First-principles data

We ran DFT (PBEsol) on Cu3In (Pm-3m, No. 221) and found that its density of states within about 0.2 eV of the Fermi level is 0.292 states/eV per atom, its mean Fermi velocity is 11.27 10⁵ m/s, its Drude plasma energy (mean over directions) is 8.826 eV and its resistivity times mean free path, ρλ (mean over directions) is 7.555 10⁻¹⁶ Ω m².